DFT results

PBEsol run on H-terminated Si(100)-(2×1) (one H per dimer atom), band of the skeletal bend at N bonded to two C and Hf (mixed with the symmetric N-C stretch of CH2 bonded to C and N; rock of CH3 bonded to C; the highest in wavenumber of 3 such; one mode per cell) at the reacting site after the step Si-H* + Hf(NEt2)4 → Si-Hf(NEt2)3* + HNEt2, 1.2 nm² cell (remark: the product may have lower forms) finished: ν̃_harm = 551 1/cm
r2SCAN+rVV10 run on α-cristobalite SiO₂(101) slab bearing 4.9 single silanols (≡Si-OH) per square nanometer of surface, loss peak (mostly the antisymmetric Si-O stretch of O bonded to two Si) in the infrared difference spectrum (after less before, reacting groups only, field normal to the surface, 20 cm-1 line width) of the step O-SiMe3* + AlMe2(OiPr) → O-AlMe(OiPr)* + SiMe4 (earlier: SiMe3(NMe2) binds at O-H and loses NMe2 as HNMe2), 1.6 nm² cell (remark: such values missed their lab check in r2SCAN+rVV10; the product may have lower forms) finished: ν̃_harm = 1085 1/cm
r²SCAN run on wurtzite aluminium nitride, Nᵢ-Si_Al pair, charge +1, Cs symmetry, local vibrational mode: the 2nd highest of 2, mostly of atoms other than the defect's N and Si, in a phonon gap (remark: its lab check passed, but had no case like this) finished: ν_harm = 605 1/cm, harmonic frequency with the defect's ²⁸Si replaced by ³⁰Si = 605 1/cm
PBEsol at r2SCAN's lattice run on calcium difluoride (CaF₂) (Fm3̄m), O_F-O_F pair, charge 0, D2h symmetry, local vibrational mode: the highest of 3, mainly a stretch of O-O finished: ν_harm = 818 1/cm